{"formula": "bare Cu(111) surface", "case": "bis(cyclopentadienyl)ruthenium adsorbed on a full inhibitor layer of acetic acid (bound by AcOH → C2H3O2* + ½ H2; 6.7 per nm²), supercell area of 1.48 nm²", "xc": "r2SCAN+rVV10", "closest H···H contact between the adsorbed molecule and the inhibitor layer [angstrom]": 2.26, "height of the precursor's Ru relative to the undisturbed layer's topmost non-H atom [angstrom]": 3.6, "Bader net charge of the adsorbate [e]": 0.00}
{"formula": "bare Ru(0001) surface", "case": "(1-ethyl-1,4-cyclohexadiene)(ethylbenzene)ruthenium adsorbed on a full inhibitor layer of butanethiol (bound by BuSH → C4H9S* + ½ H2; 5.7 per nm²), less one molecule per cell,, supercell area of 1.57 nm²", "xc": "r2SCAN+rVV10", "closest H···H contact between the adsorbed molecule and the inhibitor layer [angstrom]": 2.17, "height of the precursor's Ru relative to the undisturbed layer's topmost non-H atom [angstrom]": 2.2, "Bader net charge of the adsorbate [e]": 0.01}